Q: What does hybrid DFT (HSE06) give for Cu₂MgBa(112̄0) surface (space group R3̄m, No. 166) (9.0 Å thin film)?
A: The computed VBM–CBM gap is 0.00 eV.

Q: What does HISS give for the (001) surface of NaCuZrTe3 (space group Pnma) (16.3 Å film)?
A: The computed VBM–CBM gap is 1.09 eV.

Task: estimate the hybrid DFT (HSE06) result for Ga₂MgCa (space group Fm3̄m, No. 225).
Answer: computed VBM–CBM gap 0.00 eV

Q: What does HISS give for Ni₂Pt₂CoMn(001) surface (space group P2/m, No. 10) (12.7 Å thin film)?
A: The computed VBM–CBM gap is 0.00 eV.

Task: estimate the hybrid DFT (HSE06) result for YAsTe (space group Pnma, No. 62).
Answer: computed VBM–CBM gap 0.00 eV

Q: What does r²SCAN+D3(BJ)-ATM give for Ca₂SrTe₃(010) surface (space group Immm, No. 71) (6.4 Å thin film)?
A: The computed VBM–CBM gap is 2.43 eV.

Task: estimate the TM result for the (101) surface of KGaPo2 (space group I4/mcm) (11.0 Å film).
Answer: computed VBM–CBM gap 1.10 eV

Task: estimate the hybrid DFT (HSE06) result for In₄Zr₃HfN₈ (space group I4mm, No. 107).
Answer: computed VBM–CBM gap 0.00 eV

Task: estimate the hybrid DFT (HSE06) result for GaRuCaSr (space group Pm, No. 6).
Answer: computed VBM–CBM gap 0.00 eV

Task: estimate the hybrid DFT (HSE06) result for W₆Ta₅Ti (space group Immm, No. 71).
Answer: computed VBM–CBM gap 0.00 eV

Task: estimate the HSE06+D3 result for a 2D sheet of InSbSTe₂ (space group Pm, No. 6) (2-layer-thick film).
Answer: computed VBM–CBM gap 0.44 eV

Q: What does DFT (r2SCAN) give for a film, in (100) orientation, of NiRb₂H₄ (thickness ≈ 9 Å, indices referred to the ordered cell, Cl substituted for the outermost H)?
A: The computed VBM–CBM gap is 1.76 eV.